DFT results

When acid hydrolysis of the Sn–O bond in the SnO2 cluster model Sn(OH)3-OSn(OH)3 by aqueous H3O⁺ (hydrolytic pathway, 1 M etchant, 4 added explicit waters) is calculated with PBE0-D3(BJ)/SMD//B3LYP-D4 (remark: this method missed its lab check; includes the metal's uptake of water; the metal may hold too few waters; forms with a further bridge, which can be much lower, were left out), the Gibbs energy of the reactant complex relative to the separated reactants (25 °C) is -86.0 kJ/mol, the Gibbs energy of the transition state relative to the separated reactants (Sn-O breaks and 2 H transfers, 25 °C) is -43.4 kJ/mol and the Gibbs energy of the product complex relative to the separated reactants (25 °C) is -72.4 kJ/mol.